| Crystal | System | Functional | Remark | Result |
|---|---|---|---|---|
| solid-phase Mg(C6H13N)(C5H5)2 (with C6H13N given by the SMILES NC1CCCCC1) | molecular solid crystallizing in P21/c, primitive cell containing 8 formula units | rev-vdW-DF2 | - | crystal density 1.170 g/cm3; unique-axis lattice constant 19.212 angstrom |
| amorphous indium gallium zinc oxide with an atomic ratio of In:Ga:Zn = 3:1:2 | O atom (neighbours Ga at 1.87 Å (which has 4 O), Zn at 1.96 Å (4 O), Zn at 2.04 Å (4 O), In at 2.17 Å (5 O)), no defects, quench #1 | HSE06 ΔSCF on r2SCAN geometries | not checked against measurements; a learned potential made the glass | O 1s binding energy relative to the average for oxygen in the defect-free film 0.68 eV |
| 3C-SiC (F-43m) with Sb on 3.12% of the Si sites (1.5×10²¹ cm⁻³) | periodic array of neutral dopants, at the undoped r2SCAN lattice, no spin-orbit coupling | r²SCAN | the same calculation in HSE06 missed its lab check | height of the Fermi level above the valence band top 2.335 eV; electron optical effective mass 0.374 m_0; unscreened Drude plasma energy 2.36 eV |
| amorphous indium gallium zinc oxide with an atomic ratio of In:Ga:Zn = 3:2:1 | Ga atom (neighbours O at 1.82, 1.85, 1.87 and 1.88 Å; nearest metal In at 3.04 Å), no defects, quench #1 | LAK ΔSCF on r2SCAN geometries | not checked against measurements; a learned potential made the glass | Ga 2p binding energy relative to the average for gallium in the defect-free film -0.03 eV |
| bare ruthenium(0001) | tricarbonyl(1,3-cyclohexadiene)ruthenium adsorbed on a full inhibitor layer of ethanol (bound by EtOH → C2H5O* + ½ H2; 5.7 per nm²), surface cell area 1.57 nm² | r2SCAN+rVV10 | it binds more strongly between the inhibitors | minimum interatomic distance between H of the adsorbed molecule and C of the inhibitor layer 2.67 angstrom; height of the precursor Ru atom above the topmost heavy atom of the undisturbed layer 3.3 angstrom; Bader charge of the adsorbate -0.01 e |
| one Ga atom on free-standing graphene with a six-atom hole (one ring) whose 6 rim atoms are replaced by O | - | RPBE on r2SCAN+rVV10 geometries | the same calculation in r2SCAN+rVV10 missed its lab check | E_ads at the most favorable site, referenced to the isolated atom, positive for binding 0.52 eV; energy at the global minimum site vs. adatom on the pristine sheet -0.04 eV |
| Sn-substituted HfO2 (monoclinic, P21/c) with a Sn cation fraction of 12.5% | fully relaxed, single Hf28Sn4O64 SQS | GGA-PBEsol | not checked against measurements | short lattice constant of the pseudocubic cell 5.100 angstrom; intermediate pseudocubic lattice parameter 5.166 angstrom; longest pseudocubic lattice parameter 5.288 angstrom |
| a shorted capacitor of polar (Pca21) Hf0.5Zr0.5O2 (001) between W(110) electrodes | 8 cation planes thick, ordered alloy, bcc W strained to fit the film, abrupt single-domain model, polarization counted from cubic fluorite, with 1/6 O removed for each outermost cation at its top interface, polarized toward the top interface, planes counted from the interface that the polarization points away from | r2SCAN+rVV10 | not checked against measurements | out-of-plane polar off-centering of cations relative to anions in cation plane 2 0.29 angstrom; out-of-plane polar off-centering of cations relative to anions in cation plane 3 0.30 angstrom; out-of-plane polar off-centering of cations relative to anions in cation plane 4 0.30 angstrom; out-of-plane polar off-centering of cations relative to anions in cation plane 5 0.31 angstrom; out-of-plane polar off-centering of cations relative to anions in cation plane 6 0.31 angstrom; out-of-plane polar off-centering of cations relative to anions in cation plane 7 0.31 angstrom |